Calculated properties

crystal; system; theory; remark; result
(0001)-oriented wurtzite AlN between short-circuited oxygen-terminated IrO2(101) electrodes; 8 cation planes thick, rutile IrO2 strained to fit the film, single domain, polarized from bottom to top, with one N vacancy in the outermost layer at the bottom interface, one per 50 Å², neutral cell; spin-polarized r2SCAN+rVV10 on geometries relaxed without spin; "not checked against measurements; an electrode reconstructed"; vacancy formation energy (relative to N2 at 0 K, uncorrected) 0.11 eV
a shorted capacitor of wurtzite Al0.67Sc0.33N (0001) between Ti-ended TiN(111) electrodes; 8 cation planes thick, ordered alloy with zigzag chains of the rarer cation, rock-salt TiN strained to fit the film, abrupt single-domain model, polarized from bottom to top, with one N vacancy in the layer of cation plane 4 from the bottom, one per 55 Å², neutral cell; RPBE on r2SCAN+rVV10 geometries; "not checked against measurements; the electrode is strained by up to 5.6%"; vacancy formation energy (relative to N2 at 0 K, uncorrected) 3.83 eV
a shorted capacitor of polar (Pca21) ZrO2 (111) between Ru(0001) electrodes; 6 cation planes thick, hcp Ru strained to fit the film, abrupt single-domain model, polarization counted from cubic fluorite, polarized from bottom to top, with one O vacancy just under cation plane 2 from the bottom (by its place in the cubic fluorite), on a site that is fourfold in the bulk, one per 46 Å², neutral cell; r2SCAN+rVV10; "not checked against measurements; includes a local reversal of the film's polarization; the defect may be spread over several sites"; vacancy formation energy (relative to O2 at 0 K, uncorrected) 5.45 eV
ferroelectric Pca2_1 Hf0.5Zr0.5O2(001) film sandwiched between Ti-terminated TiN(111) electrodes under short-circuit conditions; 8 cation planes thick, ordered alloy, rock-salt TiN strained to fit the film, abrupt single-domain model, polarization counted from cubic fluorite, polarized from bottom to top, with one O vacancy between cation planes 5 and 6 from the bottom, on a site that is threefold in the bulk, one per 79 Å², neutral cell; PBEsol on r2SCAN+rVV10 geometries; "not checked against measurements; the film became distorted at an interface"; vacancy formation energy (relative to O2 at 0 K, uncorrected) 6.24 eV